Simulation summary

monoclinic MoTaAs3 in #12 was studied in HSE06, where its mean density of states in a window of roughly ±0.4 eV centred on EF equals 0.332 states/eV per atom.
Within PBEsol, the point defect In_Zn (site 1 of 5) in trigonal HgZn5S3Te3 in #156 (substituted fraction x = 1/15) (remark: doubtful: the moment doesn't fit the electron count, so bands are partly filled on this k-mesh) is found to have a net μ_spin per cell of 0.784 Bohr magnetons and a highest spin moment of any atom of 0.202 Bohr magnetons.
Within PBEsol, the point defect Pb_Ga in hexagonal Ta2Fe3Ga in #194 (substituted fraction x = 1/6) is found to have a mean density of states in a window of roughly ±0.4 eV centred on EF of 0.910 states/eV per atom, a spin polarization near the Fermi level of 4.97 %, a net μ_spin per cell of 26.29 Bohr magnetons and a highest spin moment of any atom of 1.563 Bohr magnetons.
Within MACE-MPA-0 (machine-learned potential), a (101)-oriented surface of tetragonal Zr3Fe2Au in #123 (8.9 Å thick layer) is found to have a surface energy σ of 1.83 J m⁻².